Computed values

At the GW (G0W0 from r²SCAN) level, Li2MgSiSe4 (I-4, no. 82) (start: r²SCAN) shows a computed band gap of 4.82 eV.